Simulation summary

[r2SCAN+U with independent particles and r2SCAN+U's gap, at 589 nm] NiAsO₃ [P1]: birefringence at 589 nm (if below the direct band gap) = 0.084, refractive index at 589 nm (for photon energies below the direct gap) = 2.12
[r2SCAN with independent particles and HSE06's gap, at 589 nm] ordered GaTe₀.₅S₀.₅ [P3m1]: birefringence at 589 nm (if below the direct band gap) = 0.114, refractive index at 589 nm (for photon energies below the direct gap) = 3.08
[r2SCAN with independent particles and HSE06's gap, at 589 nm] Y₃GaO₆ [Cmc2₁]: birefringence at 589 nm (if below the direct band gap) = 0.034, refractive index at 589 nm (for photon energies below the direct gap) = 1.93
[r2SCAN with independent particles and HSE06's gap, at 589 nm] AgScW2O8 [C2/m]: birefringence at 589 nm (if below the direct band gap) = 0.062, refractive index at 589 nm (for photon energies below the direct gap) = 2.28
[r2SCAN+rVV10 with independent particles and HSE06's gap, at 589 nm] CaMg2H6 [P4/mmm]: birefringence at 589 nm (if below the direct band gap) = 0.066, refractive index at 589 nm (for photon energies below the direct gap) = 1.90
[r2SCAN with independent particles and G0W0's gap, at 589 nm] Cd₄BeTe₅ [I-4]: birefringence at 589 nm (if below the direct band gap) = 0.012, refractive index at 589 nm (for photon energies below the direct gap) = 2.91
[r2SCAN with independent particles and HSE06's gap, at 589 nm] Pb₂OF₂ [P4₂/nmc]: birefringence at 589 nm (if below the direct band gap) = 0.023, refractive index at 589 nm (for photon energies below the direct gap) = 2.07
[r2SCAN+rVV10 with independent particles and HSE06's gap, at 589 nm] Cu3TaTeSe2S [Cm]: birefringence at 589 nm (if below the direct band gap) = 0.156, refractive index at 589 nm (for photon energies below the direct gap) = 3.01
[r2SCAN with independent particles and HSE06's gap, at 589 nm] CsMnH₃ [P6₃/mmc]: birefringence at 589 nm (if below the direct band gap) = 0.278, refractive index at 589 nm (for photon energies below the direct gap) = 2.02
[r2SCAN+rVV10 with independent particles and HSE06's gap, at 589 nm] chalcopyrite CuAlS₂: birefringence at 589 nm (if below the direct band gap) = 0.018, refractive index at 589 nm (for photon energies below the direct gap) = 2.48
[r2SCAN with independent particles and HSE06's gap, at 589 nm] LiMgAlMo3O12 [P-1]: birefringence at 589 nm (if below the direct band gap) = 0.038, refractive index at 589 nm (for photon energies below the direct gap) = 1.93
[r2SCAN+rVV10 with independent particles and HSE06's gap, at 589 nm] InSiS₃ [P-31m]: birefringence at 589 nm (if below the direct band gap) = 0.245, refractive index at 589 nm (for photon energies below the direct gap) = 2.72
[r2SCAN+rVV10 with independent particles and HSE06's gap, at 589 nm] K₂AgIrBr₆ [P-3m1]: birefringence at 589 nm (if below the direct band gap) = 0.020, refractive index at 589 nm (for photon energies below the direct gap) = 1.99
[r2SCAN with independent particles and HSE06's gap, at 589 nm] ZnGa₂GeN₄ [Pmn2₁]: birefringence at 589 nm (if below the direct band gap) = 0.024, refractive index at 589 nm (for photon energies below the direct gap) = 2.27